DFT results

* ordered Hf0.25Ti0.75N in Cmmm, B as a dilute alloying solute: PBEsol heat of solution of B on N's site -0.16 eV, heat of solution of B on N's site at saturation 0.94 eV, change of volume by one atom of B on N's site 3.2 Å³
* TaTi7N8 in Fm-3m, B as a dilute alloying solute: PBEsol heat of solution of B on N's site 0.20 eV, heat of solution of B on N's site at saturation 1.47 eV, change of volume by one atom of B on N's site 3.0 Å³
* Ti2SiN in P63/mmc, dilute B solute: r²SCAN heat of solution of B on N's site -0.20 eV, heat of solution of B on N's site at saturation 0.88 eV, change of volume by one atom of B on N's site 4.6 Å³
* Zr3Hf4N8 in C2/m, B as a dilute alloying solute: r²SCAN heat of solution of B on N's site 1.28 eV, heat of solution of B on N's site at saturation 2.84 eV, change of volume by one atom of B on N's site 5.6 Å³